DFT results

Q: What does r2SCAN meta-GGA give for the (11-20) facet of CaScCu2Ge2 in P-3m1, no. 164 (film thickness 6.3 Å)?
A: The work function is 4.13 eV.

Q: What does r²SCAN+SOC give for the (110) surface of LiZrRhPb in F-43m (13.7 Å film)?
A: The work function is 3.16 eV.

Q: What does r2SCAN meta-GGA give for a thin (10-10)-oriented layer of Ti4Ir3 (thickness ~13 Å, Nb replacing the outermost Ti atoms)?
A: The work function is 3.83 eV.

Q: What does r2SCAN meta-GGA give for the (001) facet of Cu2InSn in Pmmn, no. 59 (film thickness 7.1 Å) (remark: doubtful)?
A: The work function is 3.94 eV.

Q: What does PBEsol+SOC give for the (001) facet of Ti4VN4 in I4/m, no. 87 (film thickness 6.3 Å)?
A: The work function is 3.07 eV.

Task: estimate the HSE06 hybrid DFT result for the (110) facet of Fe5CoNi4 in P4/mmm, no. 123 (film thickness 5.2 Å).
Answer: work function 4.33 eV

Q: What does HSE06 hybrid DFT give for the (110) facet of Y5Pd4Ga in P4/mmm, no. 123 (film thickness 4.9 Å)?
A: The work function is 2.97 eV.

Task: estimate the HSE06 hybrid DFT result for the (11-20) facet of Co3PdNi2 in P-6m2, no. 187 (film thickness 3.8 Å).
Answer: work function 4.29 eV

Task: estimate the GGA-PBEsol result for the (11-20) facet of SrCu2Sn in R-3m, no. 166 (film thickness 6.7 Å).
Answer: work function 3.96 eV

Q: What does r2SCAN meta-GGA give for the (001) facet of Ni2Cu13 in P-1, no. 2 (film thickness 13.9 Å)?
A: The work function is 4.44 eV.

Q: What does r2SCAN meta-GGA give for the (10-10) facet of Sc2SiTe in R-3m, no. 166 (film thickness 3.4 Å)?
A: The work function is 4.25 eV.

Q: What does GGA-PBEsol give for a thin (100)-oriented layer of NiS2 (thickness ~9 Å, Te replacing the outermost S atoms)?
A: The work function is 4.39 eV.

Task: estimate the r2SCAN meta-GGA result for the (001) surface of CoPd2 in Immm (8.1 Å film).
Answer: work function 4.42 eV

Task: estimate the r²SCAN+SOC result for the (100) facet of Sc4SbTe3 in I4/mmm, no. 139 (film thickness 8.7 Å).
Answer: work function 3.24 eV

Q: What does r2SCAN meta-GGA give for the (10-10) surface of Pd2NiAu in R-3m (5.6 Å film)?
A: The work function is 4.88 eV.

Q: What does optB88-vdW give for the (001) facet of RuAsTe in P2_1/c, no. 14 (film thickness 11.7 Å) (remark: doubtful)?
A: The work function is 4.82 eV.

Q: What does r²SCAN+D4 give for the (100) facet of ordered Sb2Se0.5Te2.5 in Imm2, no. 44 (film thickness 8.7 Å)?
A: The work function is 4.20 eV.

Q: What does r2SCAN meta-GGA give for the (010) facet of Hf2Se3 in P2_1/m, no. 11 (film thickness 7.3 Å)?
A: The work function is 4.55 eV.

Q: What does GGA-PBEsol give for the (110) facet of Sc5As4S in I4/m, no. 87 (film thickness 12.0 Å)?
A: The work function is 4.04 eV.

Task: estimate the HSE06 hybrid DFT result for the (100) facet of Mo2As3 in P2_1/m, no. 11 (film thickness 12.0 Å).
Answer: work function 5.25 eV

Q: What does AM05 give for the (100) facet of HfSbTe in Immm, no. 71 (film thickness 7.7 Å)?
A: The work function is 4.12 eV.

Q: What does r²SCAN+rVV10 give for the (110) facet of TiCo2Al2 in I4mm, no. 107 (film thickness 11.9 Å)?
A: The work function is 4.59 eV.

Q: What does r²SCAN+rVV10 give for a 2D sheet of VSn2Se6 in P-31m, no. 162 (1L)?
A: The work function is 6.01 eV.

Task: estimate the HSEsol result for the (111) facet of EuPd3 in Pm-3m, no. 221 (film thickness 7.1 Å).
Answer: work function 3.67 eV